Y2AuZn (Fm-3m)
functional: DFT-HSE06
density of electronic states g(E) within roughly 0.2 eV on either side of the Fermi level: 0.489 states/eV per atom

BiNbO₄ (P1̄)
functional: r2SCAN+D3(BJ)-ATM
enthalpy of formation: -2.32 eV atom⁻¹

TaNb₂N₃ (Imm2)
functional: optB88-vdW
density of electronic states g(E) within roughly 0.4 eV on either side of the Fermi level: 0.134 states/eV per atom

Zn₆S₄SeTe (Cm), neutral Zn vacancy (VZn) (site 5 of 6), vs. pure elements, 36 atoms/cell
functional: DFT-PBEsol
E_f: 3.23 eV